First-principles data

Mo4Se5S3 [No. 8], -0.5% uniaxial deformation along [010] / GFN1-xTB (tight binding) / volume: 19.1 Å³/atom
SnHfS2Se2 [No. 6], biaxially strained by +1.6% in the (100) plane / PBE+D3(BJ) / longest distance from S to its first shell of neighbours: 2.766 Å / strain normal to the (100) plane: -2.572 %
Ga8Te3Se3S2 [No. 6] / PBE0@PBE / computed band gap: 2.04 eV
Ga4P3As [No. 38] / PBE / mean electron effective mass: 0.33 m_e
Hf2ZnSrO6 [No. 123] / LDA (remark: doubtful) / hole mass (harmonic mean over directions): 1.477 m_e
CdMgTe2 [No. 160] / PBE+D3(BJ) / volume: 33.5 Å³/atom
tetragonal TiBaO3 [No. 99], biaxially strained by +1% in the (001) plane / PBEsol / strain normal to the (001) plane: -1.222 %
Bi3InGa2 [No. 164] / PBEsol / formation energy: 0.10 eV/atom
AlTi [No. 129], +2% uniaxial deformation along [110] / PBEsol (remark: doubtful) / energy relative to the unstrained cell: 1.693 meV/atom
In2GeS [R3m] / LDA / formation energy: -0.18 eV/atom
OsSe2 [No. 58] / PBE / shear modulus (Hill average): 92.35 GPa / Young's modulus (Hill average): 228.0 GPa
WS2 [No. 194], -1.2% uniaxial deformation along [11-20] / MACE-MPA-0+D3(BJ) (machine-learned potential) / energy relative to the unstrained cell: 2.087 meV/atom / uniaxial stress, positive in tension: -3.143 GPa